Calculations on the bismuth gold fluoride Bi2AuF12 [P-1, #2] with r²SCAN+rVV10 yield a stiffness coefficient c45 of 0.3 GPa, a stiffness coefficient c46 of -3.1 GPa and a stiffness coefficient c56 of -1.3 GPa.
With HSE06, we obtain for C16H11CdIN2O [P-1, #2] a computed smallest valence-to-conduction band separation at the same k-point of 2.43 eV, a computed energy gap including spin-orbit interaction of 2.40 eV and a computed E_g^dir (with SOC) of 2.42 eV.
Calculations on Zr2Fe15Al2 intermetallic [R-3m, #166] with r²SCAN yield an atomic volume of 13.3 Å³/atom.
With r²SCAN+rVV10, we obtain for C12H11BrO2 [P2_1, #4] an electron effective mass of 2.40 m_e.
With r²SCAN+rVV10, we obtain for the calcium bismuth oxide Ca10Bi4O3 [I4/mmm, #139] an ε_2^inter(0.5 eV) of 31, an ε_2^inter(0.75 eV) of 13, an ε_2^inter(1 eV) of 9.3, an ε_2^inter(1.25 eV) of 4.2, an ε_2^inter(1.5 eV) of 2.1 and an ε_2^inter(2 eV) of 0.58.
With r²SCAN, we obtain for the hafnium niobium nickel germanide HfNbNiGe2 [C2/m, #12] a V_zz(Hf) of -9.29 ×10²¹ V/m², a Hf quadrupolar asymmetry parameter η_Q of 0.12, a modulus of the hafnium nuclear quadrupole coupling e²Qq/h of 757 MHz, a highest NQR transition frequency for Hf of 162 MHz, a V_zz(Nb) of -4.73 ×10²¹ V/m² and a Nb quadrupolar asymmetry parameter η_Q of 0.68.
Calculations on ErCu2In [Fm-3m] with r²SCAN yield an avg. Bader vol. (Er) of 15.2 Å³, an avg. Bader vol. (Cu) of 16.8 Å³ and an avg. Bader vol. (In) of 20.9 Å³.
With r²SCAN, we obtain for VS [P63/mmc] an energy offset ΔE to the next same-spin valence band of 0.00 eV.
Calculations on Pd5Pt intermetallic [C2/m, #12] with r²SCAN yield a computed energy gap including spin-orbit interaction of 0.00 eV.
With r²SCAN+rVV10, we obtain for the thallium lead dysprosium bromide TlPbDyBr6 [P-31c, #163] a ΔH_f of -1.49 eV/atom.
Calculations on the yttrium silver cobalt oxide YAg3Co4O12 [Im-3, #204] with r²SCAN+U yield an electron DOS mass m_de of 5.5 m_e, an effective conduction band density of states (300 K) of 3.2e+20 cm⁻³, a spacing of the two lowest CBs of 0.00 eV, an effective mass of holes of 11 m_e, a m_h* (DOS) of 20 m_e and a N_V (300 K) of 2.3e+21 cm⁻³.
With r²SCAN, we obtain for Sc3Co2ZnIn3 intermetallic [P-6, #174] a D_calc of 6.70 g/cm³.
Calculations on BPSe4 [I222, #23] with r²SCAN+rVV10 shifted to the HSE06 gap yield a computed E_onset − E_g of 0.77 eV, a threshold energy for direct absorption of 10 per micrometer of 3.10 eV, an α at 589 nm (direct transitions only) of 0.065 per μm and an ideal PCE at 0.5 μm absorber thickness (direct transitions only) of 9.4 %.
With r²SCAN shifted to the HSE06 gap, we obtain for Rb3LiPb4 [Cmcm] a refractive index for 589 nm light polarised parallel to the a-axis of 3.12, a RI at 589 nm (along b) of 4.28 and a refractive index n in the crystallographic c direction at λ = 589 nm of 3.60.
Calculations on C13H16N4O7 [P-1, #2] with r²SCAN+rVV10 yield an electron DOS mass m_de of 11 m_e, an effective conduction band density of states (300 K) of 8.5e+20 cm⁻³, a spacing of the two lowest CBs of 0.01 eV, an effective mass of holes of 14 m_e, a m_h* (DOS) of 11 m_e and a N_V (300 K) of 9.2e+20 cm⁻³.
With r²SCAN+U, we obtain for the strontium silver iron oxide Sr3AgFe2O8 [Pmm2, #25] a maximum spin moment within an atomic sphere of 3.56 μB, an average spin splitting within 1 eV below the valence band maximum of 0.009 eV, a mean spin-splitting energy over the first 1 eV of the unoccupied bands of 0.005 eV and an altermagnetic stabilisation energy, min E_other − min E_AM of 19 meV per magnetic atom.
Calculations on CsRb2AsF6 [P2_1/c, #14] with r²SCAN yield a modulus of the rubidium nuclear quadrupole coupling e²Qq/h of 10.6 MHz, a highest NQR transition frequency for Rb of 6.03 MHz, a V_zz(As) of 0.65 ×10²¹ V/m², an As quadrupolar asymmetry parameter η_Q of 0.41, a modulus of the arsenic nuclear quadrupole coupling e²Qq/h of 4.86 MHz and a highest NQR transition frequency for As of 2.50 MHz.
With r²SCAN, we obtain for LiZr2(PO4)3 [R-3c] a 4d orbital population per Zr atom (occupied states) of 1.7, a normalized first moment of the occupied Zr 4d projected density of states about the VBM of -3.98 eV, a 3p orbital population per P atom (occupied states) of 1.0, a normalized first moment of the occupied P 3p projected density of states about the VBM of -5.09 eV, a 2p orbital population per O atom (occupied states) of 5.0 and a normalized first moment of the occupied O 2p projected density of states about the VBM of -2.75 eV.
Calculations on CaGa6 intermetallic [P4/mmm, #123] with r²SCAN yield an avg. Bader vol. (Ca) of 14.5 Å³ and an avg. Bader vol. (Ga) of 20.8 Å³.
Calculations on the 119Sn Mössbauer spectrum of Tl4Sn5Sb8Se24 [C2/m] with r²SCAN+rVV10 yield an average Mössbauer isomer shift (IS) referenced to CaSnO3 or SnO2 of 1.50 mm/s.
Calculations on BaLaAu2Zn2 intermetallic [P-3m1, #164] with r²SCAN yield an ε_1 at 633 nm of -13 and a dielectric loss factor ε″ at 633 nm wavelength of 10.
With r²SCAN, we obtain for La2Ag2Au3 [Cmcm] an average Bader charge of La of 1.65 e, an average Bader charge of Ag of -0.23 e and an average Bader charge of Au of -0.95 e.
Calculations on Y2MgIr3Ga4 intermetallic [P-4m2, #115] with r²SCAN yield an ε_1 at 633 nm of -5.2 and a dielectric loss factor ε″ at 633 nm wavelength of 16.
Calculations on wurtzite GaP [P63mc] with r²SCAN yield an avg. Bader vol. (Ga) of 14.7 Å³ and an avg. Bader vol. (P) of 25.8 Å³.